compound; space group; case; method; cell length a [Å]; unit cell dimension b [Å]; unit cell dimension c [Å]; average distance from the dopant site to its 6 nearest neighbors [Å]; volume change per atom [%]
Ti5As2S; Pbam; Se substituting for S, 1 in 4; r²SCAN; 6.877; 10.17; 3.615; 2.490; 0.992